Q: What does r2SCAN+rVV10 give for TaLiFr₂Te₄ (Fddd)?
A: The cell volume per atom is 41.9 A^3/atom.